Simulation summary

| compound | space group | system | functional | remark | EA [eV] | experiment |
|---|---|---|---|---|---|---|
| CaAuAs | P6_3mc | (11-20) surface, 6.6 Å film | r²SCAN | - | 3.2 | - |
| AcOH | R-3m | (10-10) surface, 4.8 Å film | HISS | - | 1.9 | - |
| Ta2Cr2O11 | R-3m | atomically thin sheet, 2 layers | TM | - | 6.4 | - |
| BaSnNb2O8 | C2/m | (100) surface, 4.5 Å film | r²SCAN+rVV10 | - | 4.1 | - |
| Li2ZnSi | P6_3/mmc | (0001) surface, 4.1 Å film | MS-PBEl | - | 1.6 | - |
| ErSF | P4/nmm | (100) surface, 3.7 Å film | GGA-PBEsol | not the ground state | 6.0 | - |
| IrBiS | Pca2_1 | (100) surface, 9.2 Å film | MVS | - | 4.4 | - |
| LiPF6 | Fm-3m | (001) surface, 14.6 Å film | r²SCAN | - | 1.5 | - |
| Li2SrGeS4 | I-42m | (100) surface, 16.3 Å film | GGA-PBEsol | - | 4.2 | - |
| Mg2Cd3SSe4 | R3m | (11-20) surface, 4.2 Å film | TASK | - | 2.5 | - |
| CsInVCl6 | P312 | (11-20) surface, 6.5 Å film | HISS | not the ground state | 3.4 | - |
| In5Cl3I2 | C2/m | (100) surface, 12.7 Å film | WC | - | 3.1 | - |
| orthorhombic AgInSe2 | - | (100) surface, 11.0 Å film | r²SCAN+rVV10 | - | 4.7 | - |
| NaAcTe2 | - | (11-20) surface slab, about 9 Å thick ({110} on the underlying cubic axes) | HSE | - | 2.5 | - |
| Al5PAsSb3 | Imm2 | (010) surface, 4.2 Å film | r²SCAN | - | 3.7 | - |
| GeTe | R-3m | sheet, 3 layers | MS1 | - | 4.0 | GeTe (R3m): electron affinity = 4.2 eV (2e+20 carriers per cm³, from Al-Al2O3-GeTe junction, tunnelling) |